Relaxed structures from a DFT study of the ligand transfer F* + GeCl4 → Cl* + GeFCl3, which hands Cl to a top La atom (originally bonded to 9 F) on LaF3(0001)

They can include metastable forms and reference structures, such as a clean host or a free molecule. Learned potentials proposed many of the starting structures, and made any amorphous part.

A slab (Cl4F81GeLa27), relaxed in r2SCAN+rVV10 with the first 24 atoms held:
113
Lattice="12.3864 0 0 6.1932 10.727 0 0 0 27.5" pbc="T T F"
F 9.851 0.834 6.003
F 6.738 0.966 6.004
F 1.99 1.778 6.003
F 3.66 4.408 6.004
F 12.938 4.535 6
F 8.18 5.353 6.004
F 9.845 7.982 6
F 6.738 8.114 6.003
F 14.376 8.937 6
F 10.323 3.577 6.57
F 16.513 7.152 6.57
F 10.322 10.725 6.57
F 0 0 7.025
F 6.193 3.575 7.03
F 12.386 7.151 7.018
La 8.314 2.275 7.205
La 4.007 2.389 7.205
La 12.455 2.486 7.204
La 14.505 5.848 7.205
La 10.198 5.968 7.205
La 6.259 6.062 7.205
La 8.312 9.424 7.204
La 16.392 9.543 7.204
La 12.455 9.638 7.205
F 8.258 0.001 8.011
F 2.065 3.575 8.01
F 8.256 7.151 8.011
F 2.274 0.898 8.415
F 5.834 1.156 8.414
F 10.472 1.521 8.415
F 8.469 4.474 8.413
F 12.03 4.734 8.411
F 4.277 5.097 8.414
F 14.657 8.052 8.409
F 5.834 8.308 8.412
F 10.47 8.668 8.409
F 8.114 2.137 9.609
F 12.674 2.384 9.609
F 3.986 2.632 9.608
F 14.308 5.712 9.605
F 6.478 5.958 9.608
F 10.179 6.206 9.607
F 8.113 9.289 9.609
F 12.671 9.534 9.607
F 16.374 9.783 9.607
F 4.13 0 10.379
F 10.323 3.575 10.38
F 4.128 7.151 10.377
La 6.19 1.147 10.841
La 2.108 1.214 10.843
La 10.282 1.219 10.844
La 12.384 4.72 10.838
La 4.09 4.793 10.838
La 8.3 4.786 10.839
La 6.188 8.297 10.837
La 10.282 8.368 10.834
La 14.492 8.362 10.833
F 0.001 0.001 10.884
F 6.192 3.576 10.876
F 12.386 7.15 10.87
F 2.064 3.575 11.286
F 8.255 7.154 11.282
F 14.451 10.724 11.285
F 4.246 2.115 12.069
F 12.097 2.417 12.069
F 8.427 2.62 12.071
F 10.443 5.692 12.065
F 5.899 5.992 12.069
F 14.619 6.19 12.061
F 16.629 9.272 12.064
F 12.096 9.56 12.066
F 8.438 9.778 12.07
F 10.156 0.901 13.275
F 6.552 1.168 13.256
F 1.898 1.493 13.28
F 3.93 4.469 13.265
F 12.73 4.754 13.266
F 8.094 5.098 13.253
F 10.138 8.049 13.256
F 6.535 8.347 13.265
F 14.283 8.628 13.257
F 4.145 0.006 13.694
F 10.307 3.575 13.68
F 4.132 7.15 13.666
La 4.071 2.285 14.482
La 8.364 2.388 14.49
La 12.299 2.487 14.473
La 10.263 5.851 14.468
La 14.571 5.976 14.463
La 6.127 6.061 14.472
La 16.476 9.417 14.467
La 8.385 9.555 14.47
La 12.327 9.619 14.462
F 0.004 0.005 14.707
F 6.189 3.583 14.65
F 12.386 7.147 14.68
F 14.442 3.577 15.099
F 8.253 7.165 15.086
F 14.462 10.703 15.062
F 2.574 0.82 15.699
F 5.714 0.977 15.666
F 10.382 1.795 15.696
F 8.713 4.442 15.663
F 11.825 4.531 15.68
F 4.19 5.376 15.673
F 14.927 7.99 15.671
F 5.646 8.101 15.682
F 10.396 8.911 15.667
Cl 7.875 1.979 17.736
Cl 4.508 2.986 17.664
Cl 11.544 10.309 18.315
Ge 5.914 1.605 18.485
Cl 5.997 2.067 20.553

A slab (Cl4F81GeLa27), relaxed in r2SCAN+rVV10 with the first 24 atoms held:
113
Lattice="12.3864 0 0 6.1932 10.727 0 0 0 27.5" pbc="T T F"
F 9.851 0.834 6.003
F 6.738 0.966 6.004
F 1.99 1.778 6.003
F 3.66 4.408 6.004
F 12.938 4.535 6
F 8.18 5.353 6.004
F 9.845 7.982 6
F 6.738 8.114 6.003
F 14.376 8.937 6
F 10.323 3.577 6.57
F 16.513 7.152 6.57
F 10.322 10.725 6.57
F 0 0 7.025
F 6.193 3.575 7.03
F 12.386 7.151 7.018
La 8.314 2.275 7.205
La 4.007 2.389 7.205
La 12.455 2.486 7.204
La 14.505 5.848 7.205
La 10.198 5.968 7.205
La 6.259 6.062 7.205
La 8.312 9.424 7.204
La 16.392 9.543 7.204
La 12.455 9.638 7.205
F 8.258 -0.001 8.015
F 14.448 3.578 8.012
F 8.259 7.151 8.013
F 2.269 0.902 8.408
F 5.836 1.154 8.415
F 10.471 1.511 8.406
F 8.469 4.479 8.411
F 12.032 4.729 8.404
F 4.273 5.095 8.429
F 14.662 8.054 8.406
F 5.837 8.31 8.405
F 10.466 8.674 8.41
F 8.121 2.134 9.605
F 12.663 2.375 9.61
F 3.972 2.63 9.605
F 14.289 5.731 9.615
F 6.485 5.972 9.607
F 10.207 6.212 9.603
F 8.109 9.303 9.606
F 12.663 9.514 9.606
F 16.387 9.774 9.62
F 4.13 0.012 10.382
F 10.315 3.576 10.355
F 4.132 7.134 10.366
La 2.104 1.215 10.837
La 6.193 1.152 10.84
La 10.281 1.225 10.829
F 6.197 3.582 10.835
La 12.368 4.724 10.826
La 8.298 4.793 10.828
La 6.19 8.289 10.828
La 14.498 8.35 10.832
La 10.289 8.381 10.838
La 4.088 4.781 10.872
F 12.387 7.151 10.933
F 18.57 10.725 10.911
F 14.435 3.586 11.288
F 8.268 7.155 11.257
F 14.455 10.716 11.27
F 4.264 2.173 12.062
F 12.079 2.436 12.07
F 8.416 2.64 12.066
F 10.422 5.673 12.057
F 5.89 5.974 12.08
F 14.662 6.197 12.083
F 16.632 9.189 12.093
F 12.091 9.586 12.063
F 8.439 9.775 12.067
F 10.091 0.873 13.226
F 6.55 1.182 13.247
F 1.908 1.541 13.235
F 6.601 8.263 13.235
F 12.697 4.815 13.26
F 8.102 5.121 13.254
F 10.16 8.043 13.265
F 14.267 8.604 13.259
F 3.937 4.506 13.354
F 4.113 0.018 13.668
F 10.317 3.553 13.682
F 4.151 7.097 13.827
La 4.067 2.28 14.489
La 8.37 2.377 14.474
La 12.328 2.476 14.473
La 10.284 5.828 14.462
La 14.5 6.002 14.488
La 6.207 6.074 14.493
La 16.457 9.442 14.477
La 8.369 9.543 14.473
La 12.299 9.639 14.464
F 12.383 0.009 14.563
F 6.199 3.598 14.648
F 12.368 7.159 14.734
F 14.426 3.603 15.051
F 8.298 7.149 15.108
F 14.439 10.724 15.073
F 2.462 0.849 15.645
F 5.679 0.936 15.644
F 10.399 1.715 15.646
F 5.734 8.212 15.632
F 8.725 4.411 15.651
F 11.838 4.517 15.674
F 14.925 8.046 15.667
F 10.376 8.978 15.679
F 4.183 5.216 15.873
Cl 4.263 2.851 17.565
Cl 14.545 5.755 17.683
Cl 6.156 5.89 17.665
Ge 4.183 4.98 17.894
Cl 4.198 5.026 20.061

A slab (Cl4F81GeLa27), relaxed in r2SCAN+rVV10 with the first 24 atoms held:
113
Lattice="12.3864 0 0 6.1932 10.727 0 0 0 27.5" pbc="T T F"
F 9.851 0.834 6.003
F 6.738 0.966 6.004
F 1.99 1.778 6.003
F 3.66 4.408 6.004
F 12.938 4.535 6
F 8.18 5.353 6.004
F 9.845 7.982 6
F 6.738 8.114 6.003
F 14.376 8.937 6
F 10.323 3.577 6.57
F 16.513 7.152 6.57
F 10.322 10.725 6.57
F 0 0 7.025
F 6.193 3.575 7.03
F 12.386 7.151 7.018
La 8.314 2.275 7.205
La 4.007 2.389 7.205
La 12.455 2.486 7.204
La 14.505 5.848 7.205
La 10.198 5.968 7.205
La 6.259 6.062 7.205
La 8.312 9.424 7.204
La 16.392 9.543 7.204
La 12.455 9.638 7.205
F 8.263 0 8.004
F 14.448 3.575 8.001
F 8.259 7.155 8.007
F 2.251 0.89 8.419
F 5.85 1.187 8.411
F 10.484 1.52 8.414
F 8.459 4.469 8.406
F 12.019 4.733 8.431
F 4.284 5.075 8.384
F 14.652 8.047 8.405
F 5.845 8.329 8.393
F 10.477 8.649 8.427
F 8.191 2.126 9.609
F 12.647 2.405 9.631
F 3.919 2.59 9.608
F 14.345 5.686 9.606
F 6.461 6.014 9.581
F 10.145 6.155 9.631
F 8.145 9.295 9.644
F 12.674 9.584 9.593
F 16.373 9.76 9.612
F 4.147 0.002 10.417
F 16.504 7.135 10.373
F 6.166 3.576 10.548
F 10.306 3.589 10.551
F 12.401 7.167 10.675
La 6.219 1.167 10.82
La 10.304 1.204 10.842
La 4.082 4.771 10.775
La 8.244 4.786 10.815
La 6.175 8.288 10.806
La 14.488 8.372 10.812
F 6.205 10.704 10.78
La 2.102 1.208 10.867
La 12.397 4.738 10.874
La 10.278 8.346 10.858
F 8.265 7.162 11.198
F 14.438 10.712 11.218
F 14.443 3.569 11.255
F 5.913 5.877 12.029
F 4.357 2.133 12.087
F 12.108 2.322 12.119
F 8.182 2.664 12.087
F 10.632 5.86 12.149
F 14.541 6.267 12.077
F 16.652 9.216 12.088
F 12.083 9.496 12.061
F 8.542 9.868 12.179
F 9.745 0.838 13.149
F 3.733 4.504 13.139
F 8.285 5.364 13.149
F 6.745 8.122 13.142
F 6.436 0.96 13.314
F 2.105 1.621 13.319
F 12.805 4.652 13.316
F 14.304 8.66 13.286
F 10.216 8.206 13.424
F 10.229 3.502 13.807
F 6.248 3.695 13.801
F 4.259 7.143 13.836
F 18.463 10.693 13.799
La 6.326 6.043 14.42
La 12.294 9.481 14.426
La 8.218 2.291 14.492
La 12.397 2.398 14.527
La 4.22 2.543 14.459
La 10.281 5.811 14.546
La 14.644 5.95 14.461
La 16.407 9.546 14.489
F 4.081 0.098 14.586
F 12.454 7.06 14.616
La 8.104 9.586 14.555
F 2.14 3.617 15.205
F 8.308 7.19 15.169
F 14.284 10.63 15.169
F 10.456 1.276 15.518
F 8.321 4.467 15.528
F 4.474 4.969 15.52
F 5.959 8.562 15.529
F 1.409 0.846 15.732
F 6.095 1.927 15.724
F 11.763 4.383 15.724
F 15.013 7.91 15.708
F 10.506 8.475 15.931
Cl 12.426 9.582 17.539
Cl 10.536 6.33 17.701
Cl 8.66 9.538 17.713
Ge 10.553 8.491 17.894
Cl 10.683 8.561 20.062

A slab (Cl4F81GeLa27), relaxed in r2SCAN+rVV10 with the first 24 atoms held:
113
Lattice="12.3864 0 0 6.1932 10.727 0 0 0 27.5" pbc="T T F"
F 9.851 0.834 6.003
F 6.738 0.966 6.004
F 1.99 1.778 6.003
F 3.66 4.408 6.004
F 12.938 4.535 6
F 8.18 5.353 6.004
F 9.845 7.982 6
F 6.738 8.114 6.003
F 14.376 8.937 6
F 10.323 3.577 6.57
F 16.513 7.152 6.57
F 10.322 10.725 6.57
F 0 0 7.025
F 6.193 3.575 7.03
F 12.386 7.151 7.018
La 8.314 2.275 7.205
La 4.007 2.389 7.205
La 12.455 2.486 7.204
La 14.505 5.848 7.205
La 10.198 5.968 7.205
La 6.259 6.062 7.205
La 8.312 9.424 7.204
La 16.392 9.543 7.204
La 12.455 9.638 7.205
F 8.258 0.002 8.005
F 2.065 3.575 8.004
F 8.256 7.151 8.004
F 2.269 0.893 8.416
F 5.833 1.162 8.415
F 10.477 1.518 8.414
F 8.464 4.471 8.414
F 12.029 4.741 8.414
F 4.283 5.096 8.417
F 14.651 8.048 8.412
F 5.834 8.315 8.413
F 10.478 8.664 8.411
F 8.128 2.126 9.607
F 12.676 2.402 9.606
F 3.969 2.626 9.607
F 14.322 5.699 9.607
F 6.484 5.979 9.608
F 10.159 6.201 9.608
F 8.13 9.272 9.608
F 12.674 9.553 9.608
F 16.355 9.776 9.607
F 4.129 0 10.396
F 10.322 3.576 10.397
F 4.128 7.151 10.396
F 0.001 -0.001 10.818
La 6.194 1.148 10.839
La 2.104 1.218 10.842
La 10.283 1.213 10.838
F 6.192 3.577 10.819
La 12.389 4.721 10.841
La 4.086 4.789 10.841
La 8.297 4.791 10.836
F 12.385 7.15 10.816
La 6.194 8.297 10.836
La 10.281 8.365 10.835
La 14.489 8.367 10.838
F 8.257 0 11.289
F 2.064 3.575 11.287
F 8.257 7.151 11.291
F 4.27 2.134 12.067
F 12.1 2.385 12.067
F 8.398 2.63 12.069
F 10.468 5.709 12.069
F 5.902 5.962 12.069
F 14.594 6.207 12.066
F 16.656 9.288 12.068
F 12.101 9.534 12.069
F 8.403 9.787 12.069
F 10.111 0.9 13.263
F 6.553 1.151 13.263
F 1.918 1.537 13.271
F 3.9 4.468 13.27
F 12.759 4.72 13.27
F 8.11 5.104 13.259
F 10.105 8.049 13.259
F 6.554 8.306 13.26
F 14.304 8.673 13.264
F 10.315 3.573 13.668
F 16.515 7.157 13.669
F 10.328 10.725 13.67
La 4.074 2.27 14.48
La 8.375 2.388 14.471
La 12.312 2.488 14.478
La 10.258 5.853 14.469
La 14.576 5.97 14.479
La 6.131 6.068 14.47
La 16.461 9.429 14.47
La 8.382 9.536 14.469
La 12.323 9.636 14.47
F 0 0.002 14.647
F 6.191 3.576 14.641
F 12.387 7.149 14.642
F 8.258 0 15.109
F 14.449 3.575 15.149
F 8.256 7.153 15.119
F 2.545 0.8 15.67
F 5.664 0.966 15.68
F 10.386 1.769 15.681
F 8.713 4.408 15.673
F 11.805 4.548 15.668
F 4.229 5.376 15.668
F 14.915 7.998 15.681
F 5.65 8.125 15.674
F 10.406 8.92 15.673
Cl 12.865 2.304 17.754
Cl 3.957 2.841 17.756
Cl 14.14 5.584 17.754
Ge 14.449 3.577 18.376
Cl 14.448 3.578 20.49

A slab (Cl4F81GeLa27), relaxed in r2SCAN+rVV10 with the first 24 atoms held:
113
Lattice="12.3864 0 0 6.1932 10.727 0 0 0 27.5" pbc="T T F"
F 9.851 0.834 6.003
F 6.738 0.966 6.004
F 1.99 1.778 6.003
F 3.66 4.408 6.004
F 12.938 4.535 6
F 8.18 5.353 6.004
F 9.845 7.982 6
F 6.738 8.114 6.003
F 14.376 8.937 6
F 10.323 3.577 6.57
F 16.513 7.152 6.57
F 10.322 10.725 6.57
F 0 0 7.025
F 6.193 3.575 7.03
F 12.386 7.151 7.018
La 8.314 2.275 7.205
La 4.007 2.389 7.205
La 12.455 2.486 7.204
La 14.505 5.848 7.205
La 10.198 5.968 7.205
La 6.259 6.062 7.205
La 8.312 9.424 7.204
La 16.392 9.543 7.204
La 12.455 9.638 7.205
F 8.259 0.001 8.024
F 14.448 3.576 8.022
F 8.257 7.151 8.022
F 2.283 0.909 8.409
F 5.837 1.142 8.411
F 10.458 1.52 8.405
F 8.478 4.485 8.408
F 12.032 4.718 8.403
F 4.263 5.1 8.426
F 14.67 8.062 8.403
F 5.836 8.295 8.405
F 10.456 8.677 8.409
F 8.09 2.164 9.606
F 12.656 2.339 9.607
F 4.017 2.643 9.604
F 14.268 5.753 9.61
F 6.475 5.93 9.609
F 10.229 6.22 9.601
F 8.082 9.323 9.604
F 12.659 9.49 9.604
F 16.418 9.788 9.618
F 10.32 3.578 10.332
F 4.129 7.135 10.343
F 4.128 0.008 10.359
La 2.106 1.205 10.84
La 6.182 1.152 10.84
La 10.291 1.233 10.832
La 12.365 4.729 10.827
La 8.303 4.782 10.828
La 6.178 8.292 10.831
La 14.496 8.343 10.831
La 10.293 8.382 10.838
La 4.097 4.79 10.872
F 6.2 3.582 10.966
F 12.385 7.152 10.996
F 18.571 10.724 11.002
F 14.439 3.583 11.279
F 8.26 7.154 11.259
F 14.459 10.721 11.271
F 10.38 5.662 12.047
F 4.2 2.139 12.054
F 12.095 2.491 12.06
F 8.477 2.603 12.062
F 5.891 6.045 12.076
F 14.692 6.163 12.073
F 16.579 9.172 12.081
F 12.1 9.629 12.055
F 8.479 9.738 12.056
F 10.226 0.884 13.238
F 6.504 1.265 13.243
F 1.848 1.423 13.247
F 4.033 4.503 13.348
F 12.657 4.895 13.253
F 8.06 5.045 13.252
F 10.239 8.045 13.261
F 6.522 8.37 13.253
F 14.219 8.526 13.252
F 4.128 0.016 13.661
F 10.317 3.564 13.673
F 4.134 7.089 13.814
La 4.099 2.273 14.485
La 8.365 2.408 14.47
La 12.297 2.454 14.468
La 10.3 5.831 14.457
La 14.485 6.017 14.484
La 6.184 6.061 14.491
La 16.488 9.422 14.467
La 8.374 9.58 14.463
La 12.297 9.622 14.461
F 12.383 0.004 14.752
F 6.203 3.598 14.753
F 12.364 7.161 14.829
F 8.261 0.001 14.967
F 14.425 3.593 14.95
F 8.285 7.162 15.019
F 5.701 0.911 15.648
F 2.528 0.86 15.659
F 10.355 1.767 15.664
F 8.748 4.444 15.655
F 11.85 4.493 15.663
F 5.691 8.138 15.654
F 14.933 8.07 15.66
F 10.354 8.984 15.674
F 4.153 5.212 15.869
Cl 4.197 2.838 17.559
Cl 6.131 5.842 17.68
Cl 14.506 5.758 17.655
Ge 4.141 4.969 17.885
Cl 4.124 5.01 20.052

A slab (Cl4F81GeLa27), relaxed in r2SCAN+rVV10 with the first 24 atoms held:
113
Lattice="12.3864 0 0 6.1932 10.727 0 0 0 27.5" pbc="T T F"
F 9.851 0.834 6.003
F 6.738 0.966 6.004
F 1.99 1.778 6.003
F 3.66 4.408 6.004
F 12.938 4.535 6
F 8.18 5.353 6.004
F 9.845 7.982 6
F 6.738 8.114 6.003
F 14.376 8.937 6
F 10.323 3.577 6.57
F 16.513 7.152 6.57
F 10.322 10.725 6.57
F 0 0 7.025
F 6.193 3.575 7.03
F 12.386 7.151 7.018
La 8.314 2.275 7.205
La 4.007 2.389 7.205
La 12.455 2.486 7.204
La 14.505 5.848 7.205
La 10.198 5.968 7.205
La 6.259 6.062 7.205
La 8.312 9.424 7.204
La 16.392 9.543 7.204
La 12.455 9.638 7.205
F 8.263 0 8.004
F 14.448 3.575 8.001
F 8.259 7.155 8.007
F 2.251 0.889 8.419
F 5.85 1.187 8.41
F 10.484 1.519 8.414
F 8.458 4.469 8.406
F 12.019 4.733 8.431
F 4.284 5.075 8.384
F 14.652 8.047 8.405
F 5.845 8.33 8.394
F 10.477 8.649 8.428
F 8.192 2.125 9.609
F 12.647 2.404 9.631
F 3.919 2.59 9.608
F 14.345 5.686 9.606
F 6.462 6.015 9.581
F 10.144 6.156 9.63
F 8.145 9.296 9.645
F 12.674 9.584 9.593
F 16.373 9.76 9.612
F 4.148 0.003 10.418
F 16.504 7.134 10.375
F 6.167 3.576 10.546
F 10.306 3.589 10.55
F 12.4 7.167 10.674
La 6.219 1.167 10.819
La 10.304 1.204 10.842
La 4.082 4.77 10.775
La 8.244 4.787 10.815
La 6.175 8.289 10.806
La 14.487 8.372 10.813
F 6.205 10.704 10.781
La 2.103 1.208 10.867
La 12.397 4.738 10.875
La 10.278 8.346 10.859
F 8.265 7.162 11.199
F 14.438 10.712 11.218
F 14.443 3.569 11.256
F 5.913 5.876 12.028
F 4.359 2.136 12.087
F 12.107 2.322 12.119
F 8.182 2.664 12.086
F 10.63 5.859 12.148
F 14.538 6.267 12.077
F 16.652 9.215 12.089
F 12.084 9.494 12.06
F 8.544 9.869 12.18
F 9.745 0.837 13.149
F 3.732 4.505 13.138
F 8.285 5.362 13.149
F 6.746 8.121 13.143
F 6.438 0.959 13.311
F 2.106 1.627 13.316
F 12.799 4.655 13.318
F 14.303 8.658 13.288
F 10.217 8.203 13.424
F 10.229 3.499 13.805
F 6.247 3.695 13.802
F 4.26 7.144 13.834
F 18.465 10.692 13.801
La 6.326 6.043 14.42
La 12.294 9.483 14.427
La 8.217 2.29 14.492
La 12.397 2.397 14.526
La 4.217 2.544 14.458
La 10.282 5.807 14.544
La 14.644 5.953 14.461
La 16.408 9.546 14.49
F 4.081 0.1 14.578
F 12.453 7.062 14.623
La 8.107 9.583 14.556
F 2.138 3.62 15.204
F 8.309 7.187 15.169
F 14.285 10.63 15.17
F 10.458 1.273 15.519
F 8.321 4.464 15.528
F 4.473 4.97 15.521
F 5.959 8.56 15.529
F 1.417 0.847 15.728
F 6.093 1.922 15.721
F 11.759 4.378 15.726
F 15.016 7.91 15.71
F 10.498 8.487 15.931
Cl 12.419 9.592 17.539
Cl 10.545 6.336 17.695
Cl 8.65 9.533 17.718
Ge 10.549 8.497 17.894
Cl 10.681 8.562 20.061
